formula  symmetry  case  theory  remark  result  lab value
V3Pd2O9 (vanadium palladium oxide)  Cc  -  PBE+U  -  lattice parameter a 7.511 angstrom; b-axis length 17.00 angstrom; length of lattice vector c 6.846 angstrom; β (conventional cell) 120.3 deg  -
TaTi3Zn2Si2 (tantalum titanium zinc silicide)  Cmme  -  PET-MAD-S 1.6 (machine-learned potential)  -  atomic volume 14.9 A^3/atom  -
La2GeBr2  -  sheet, +2.4% biaxial strain in its plane  PBEsol  -  valence band maximum below the vacuum level 4.69 eV  -
ZrSiO4  Cmmm  on the lattice of TiSiO4  PET-MAD-S 1.6 (machine-learned potential)  -  minimum optical phonon frequency ω_min at the Γ point (imaginary modes negative) -120.0 cm-1  -
intermetallic TiReFeIr  P4mm  on the lattice of TiReFeCo  LDA  -  magnetic moment per atom 0.32 μ_B/atom  -
intermetallic Zr2Ta  P3m1  -  EAM (force field)  -  B0 130 GPa  -
Li4Mg2SiSn  Cmm2  -  PBEsol  -  atomic volume 17.3 A^3/atom  -
CdCoO2 (cadmium cobalt oxide)  P4/mmm  -  CHGNet 0.3.0 (machine-learned potential)  not the ground state  atomic volume 11.8 A^3/atom  -
InS (indium sulfide)  R3m  on the lattice of InSe  HSEsol  -  computed energy gap 0.93 eV  unstrained InS (β, orthorhombic, Pnnm): band gap = 2.07 eV (indirect)
ordered ZnS0.8Se0.2  R3m  -  PET-OMat-S (machine-learned potential)  -  atomic volume 20.9 A^3/atom  -
SrCu2N2 (strontium copper nitride)  P2/m  +0.75% biaxial strain in the (010) plane  PBEsol  -  atomic volume 13.8 A^3/atom  -
SnGe2C3  Cc  P1 order  revPBE  doubtful: it includes the strain energy of another functional's geometry  E − E(Imm2 ordering) -1.614 meV/atom  -